Computed values

Calculations on Ti60Al15C25 in amorphous form (rapidly cooled from the melt, vibrations excluded) with r2SCAN + Kubo-Greenwood on PBEsol geometries (remark: this method missed its lab check on glasses; some light atoms bonded to each other; a learned potential made the glass) yield an electrical resistivity in the T → 0 limit of 219 micro-ohm cm.
Calculations on the reaction 5 Mo(C6H6)2(g) + 3 SiH4(g) → Mo5Si3(s) + 10 C6H6(g) + 6 H2(g) with rev-vdW-DF2 (remark: this method missed its lab check, putting depositions too far uphill) yield an E_elec(products) − E_elec(reactants) of -11.02 eV, a free energy of reaction, ΔG_r, at 200 °C and a partial pressure of 1 bar for each gas of -16.39 eV, a free energy of reaction, ΔG_r, at 300 °C and a partial pressure of 1 bar for each gas of -17.48 eV and a free energy of reaction, ΔG_r, at 400 °C and a partial pressure of 1 bar for each gas of -18.57 eV.
Calculations on the metathesis reaction SnCl2 + BBr3 → SnBrCl + BBr2Cl in the gas phase with ωB97M-V//ωB97X-D3(BJ) (remark: not checked against measurements) yield an enthalpy change at 298 K from the separated reactants to the singlet activated complex of step 1 of 2 of -15.2 kJ mol⁻¹.
Calculations on Nb impurity in copper dialuminide (space group I4/mcm) (chemical potentials bounded by the elemental phases or spontaneous vacancy formation, competing compounds not considered) with optB86b-vdW on r2SCAN geometries (remark: the same calculation in r2SCAN missed its lab check) yield an equilibrium activation energy for diffusion by the Al vacancy mechanism, relative to its most stable site (Cu-rich limit) of 1.83 eV and an activation energy for Al-vacancy-mediated diffusion at equilibrium under Al-rich conditions, referenced to the most stable site of 2.07 eV.
Calculations on a C atom (bonded to O and 2 C) of intact adsorbed hexafluoroacetylacetone (enol) on bare MgO(100) (coverage 0.71 per nm²) with r2SCAN ΔSCF on r2SCAN+rVV10 geometries (remark: its lab check passed, but had no case like this; at best metastable, as a reacted form is lower; a bond of the surface opens; less sure, as electrons probably drifted into a level that the hole pulls down) yield a C 1s binding energy (referenced to the vacuum level of the adsorbate-free surface, calibrated to one measured line) of 291.30 eV.
Calculations on Bi incorporated on the La sublattice (Bi_La) in hexagonal lanthana (total spin moment of 1 μB in the +1 charge state and 0 μB in the 0 charge state) with HISS + one-dimensional multiphonon theory with HSE06 coupling (remark: one charge is never the lowest (negative U); the host also self-traps holes; from an extrapolated curve; near or past the s-wave limit, so it only shows fast capture; such values missed their lab check badly, and real capture can be far faster) yield a direct non-radiative multiphonon capture cross-section for holes at room temperature, defect initially in charge state 0 of 1.3e-14 cm².
With r2SCAN on HSE06 geometries, we obtain for Nb on Zr's site next to interstitial H in monoclinic ZrO2 (space group P21/c) (charge -1, spin 1/2, about C1 symmetry, nucleus: Nb with 1 H at 1.77 Å and 7 O at 2.08 to 2.34 Å, part of the defect and with the most spin) (remark: not checked against measurements) a ⁹³Nb quadrupole coupling constant e²Qq/h of -43.0 MHz.
Calculations on diffusion of As-site Te via As vacancies in gallium(III) arsenide (path: the lowest for long-range travel, charge -2) with HSE06 hybrid DFT (remark: a rival form or path lies close; the same calculation in r2SCAN missed its lab check) yield a migration volume (positive if pressure raises the barrier) of -9.9 Å3, a minimum ∂E_m/∂ε_biax over orientations, (001) plane, tensile strain positive of -46 meV/%, a biaxial strain sensitivity of the activation energy for migration, (001) plane, tension positive, signed maximum over orientations of 138 meV/%, a smallest signed change in migration barrier per unit tensile strain over all orientations, uniaxial stress along [110] of -103 meV/% and a largest (most positive) strain coefficient of the migration energy among orientations, under uniaxial tension along [110] of 156 meV/%.
Calculations on the gas-phase oxidative addition Ru(cymene) + HF → RuH(cymene)F (cymene: p-cymene) with PW6B95-D3(BJ)//ωB97X-D3(BJ) (ωB97X-V for some structures) (remark: the same calculation in ωB97M-V missed its lab check on activation energies) yield an activation enthalpy at 298 K relative to the separated reactants on the triplet surface of 26.0 kJ mol⁻¹.
Calculations on the reaction B(CH3)3(g) → B(CH3)2* + CH3* (dissociative adsorption) at neighbouring atoms of two dimers in one row (bare Si and bare Si) on H-terminated Si(001)-(2×1) except at the reaction site (2.36 nm² surface cell) with transition-state theory on HSE06-D3(BJ)//r2SCAN+rVV10 (remark: r2SCAN+rVV10 missed its lab check on barriers) yield a log10 of the surface reaction rate constant in s⁻¹, starting from the adsorbed state, at 400 °C of 11.4, a log10 of the surface reaction rate constant in s⁻¹, starting from the adsorbed state, at 600 °C of 11.7, a log10 of the surface reaction rate constant in s⁻¹, starting from the adsorbed state, at 800 °C of 11.9 and a log10 of the surface reaction rate constant in s⁻¹, starting from the adsorbed state, at 1000 °C of 12.1.
With r2SCAN ΔSCF on r2SCAN+rVV10 geometries, we obtain for a Ru atom (in a molecule with no bond to the surface; bonded to 10 C) of intact adsorbed (benzene)(1,3-cyclohexadiene)ruthenium on hydroxylated alpha-phase Al2O3 (0001) with 15.3 × 10¹⁴ bridging OH groups per cm² (0.73 nm⁻² coverage) (remark: not checked against measurements; less sure for a transition metal in a compound) a core-level Ru 3d5/2 binding-energy shift (relative to Ru bonded to 10 C in gaseous Ru(C6H6)(chd)) of -0.92 eV, an initial-state part of the Ru 3d5/2 shift (relative to Ru bonded to 10 C in gaseous Ru(C6H6)(chd)) of -0.23 eV and a final-state (screening) part of the Ru 3d5/2 shift (relative to Ru bonded to 10 C in gaseous Ru(C6H6)(chd)) of -0.69 eV.
With harmonic transition-state theory on optB88-vdW//rev-vdW-DF2, we obtain for CH3CH2OH* dissociation to CH3CHOH* + H* on CH2CHCH2/Rh(111) with 3.0 CH2CHCH2 species/nm² (surface cell area 1.01 nm²) (remark: the same calculation in rev-vdW-DF2 missed its lab check on clean surfaces' barriers) a base-10 logarithm of the forward reaction rate constant in s⁻¹ at 200 °C of 4.3, a base-10 logarithm of the forward reaction rate constant in s⁻¹ at 300 °C of 5.6, a base-10 logarithm of the forward reaction rate constant in s⁻¹ at 400 °C of 6.5 and a log10(k_rev/s⁻¹) at 300 °C, per site at unit coverages of 7.9.
Calculations on the Ge-vacancy pair (Ge_Si–V_N) in beta-silicon nitride (space group P63/m) (charge +3, on the N site with 3 Si at 1.73 Å, atom: N with 1 Ge at 1.75 Å and 2 Si at 1.76 Å, 1.8 Å from the defect) with r2SCAN meta-GGA yield a net Bader charge on N in the ground state of -1.99 e and a change in N Bader charge relative to the perfect crystal of 0.34 e.
Calculations on an O atom (bonded to O, and to O of the surface) of intact adsorbed O3 on clean m-HfO2(001) (0.95 nm⁻² coverage) with r2SCAN on r2SCAN+rVV10 geometries (remark: the surface is metastable, as it has a lower form; at best metastable, as a reacted form is lower; a bond of the surface opens; less sure, as electrons probably drifted into a level that the hole pulls down) yield a Bader charge on O in the core-hole state, including the charge of the hole of 0.04 e and a ΔN_Bader of the adsorbate (core-hole state minus ground state, overestimates charge transfer) of 0.59.
Calculations on Au_Al substitutional defect at a 30° Shockley partial with Sb core in aluminum antimonide (space group F-43m) (Burgers vector 1/6⟨112⟩, line along ⟨110⟩, glide plane (111), core structure: glide set, with its core atoms paired along the line, one defect per 17.5 Å of line) with r2SCAN meta-GGA (remark: this method missed its lab check in Si; includes the potential of a charged line, which depends on the cell) yield an E_b to the dislocation (E_b > 0 attractive), E_F − E_VBM = 0.14 eV of 1.05 eV and an E_b to the dislocation (E_b > 0 attractive), E_F − E_VBM = 0.78 eV of 0.77 eV.
With r2SCAN with semicore states, we obtain for an O atom (bonded to 2 Ga and 1 Zn at 1.83 to 1.98 Å) in amorphous Ga-Zn oxide (Ga:Zn = 5:1) (defect-free, quenched sample 3) (remark: such values missed their lab check; a learned potential made the glass) an oxygen-17 quadrupolar coupling C_Q of 4.70 MHz.